Computed values

Crystal  Space group  Theory  Incompressibility [GPa]
Ti3WC2As2  P3m1, trigonal  PBEsol  205